Simulation summary

According to r2SCAN, La₂RhAu intermetallic (space group R3m) has a mass per unit volume of 8.600 g/cm3, a mean distance to the closest neighbouring atom of 2.962 Å, a unit cell dimension a of 4.187 Å, a length of lattice vector c of 22.04 Å and a Rh-site bond length averaged over the 6 nearest neighbours of 2.895 Å.
According to PET-MAD-S 1.6 (machine-learned potential), Al₇P₂As₃Sb₂ (space group R3m) (remark: without LO-TO splitting) has a highest Γ-point phonon frequency of 435 cm-1.